HgAsNI2 (Amm2), at a pressure of 3 GPa | rev-vdW-DF2 | maximum first-shell bond length around mercury: 2.106 Å | volumetric change: -15.37 %
MgZnHgTe3 (Imm2), (001) in-plane biaxial strain of +1% | r2SCAN | maximum first-shell bond length around mercury: 2.844 Å | relative change in the (001) interplanar spacing: -1.284 %
MgHg3S3Se (Pm), (001) in-plane biaxial strain of +1% | PBE | maximum first-shell bond length around mercury: 2.687 Å | relative change in the (001) interplanar spacing: -1.080 %
Hg2CdTe3 (C2), (001) in-plane biaxial strain of +1.2% | PBE | maximum first-shell bond length around mercury: 2.731 Å | relative change in the (001) interplanar spacing: -0.678 %
Cd4HgS2Te3 (Cm), +1% biaxial strain in the (100) plane | PBE | maximum first-shell bond length around mercury: 2.879 Å | relative change in the (100) interplanar spacing: -0.994 %
Li2HgGeO4 (C2221) | PBEsol | maximum first-shell bond length around mercury: 2.292 Å
Pb6HgZnSe8 (P2/m), +2.4% biaxial strain in the (001) plane | PBE | maximum first-shell bond length around mercury: 2.518 Å | relative change in the (001) interplanar spacing: -1.445 %
BaHg2Si2Se7 (Pc), (001) in-plane biaxial strain of +1% | PBEsol | maximum first-shell bond length around mercury: 2.668 Å | relative change in the (001) interplanar spacing: -0.998 %